Computed values

HSE12s gives tetragonal Ca$_5$Au$_2$O$_8$ (space group I4/mmm) a calculated smallest valence-to-conduction band gap at the same k-point of 3.260 eV.
HSE06 gives monoclinic SrGeN$_2$O$_8$ (space group C2/m) a calculated smallest valence-to-conduction band gap at the same k-point of 5.058 eV.